DFT results

r²SCAN run on Al6N3As2Sb in Cm, on the lattice of Ga6N3As2Sb finished: density of states within about 0.4 eV of the Fermi level = 0.108 states/eV per atom
PBEsol run on Gd4Fe3ReSi4 in I-42m finished: density of states within about 0.4 eV of the Fermi level = 0.974 states/eV per atom, spin polarisation near the Fermi level = -6.97 %, largest spin moment on one atom = 6.869 μB
PBEsol run on Mn5Ni6Si in Immm finished: density of states within about 0.4 eV of the Fermi level = 0.825 states/eV per atom, spin polarisation near the Fermi level = -22.06 %, largest spin moment on one atom = 3.342 μB
r2SCAN+rVV10 run on CaFeNiSi2 in I-4m2 finished: density of states within about 0.4 eV of the Fermi level = 0.480 states/eV per atom
PBEsol run on TiAlO3 in Pnma, -3% uniaxial strain along [010] finished: density of states within about 0.4 eV of the Fermi level = 0.443 states/eV per atom, spin polarisation near the Fermi level = 95.54 %, largest spin moment on one atom = 0.908 μB, energy relative to the unstrained cell = 4.397 meV/atom, uniaxial stress, positive in tension = -4.894 GPa
PBEsol run on Zr3PtPdNiAl3 in P-62m finished: density of states within about 0.4 eV of the Fermi level = 0.487 states/eV per atom
TM run on Mo4GaTe4Se4 in F-43m finished: density of states within about 0.4 eV of the Fermi level = 0.573 states/eV per atom
r²SCAN run on Nb3Si5C8 in P3m1 finished: density of states within about 0.4 eV of the Fermi level = 0.329 states/eV per atom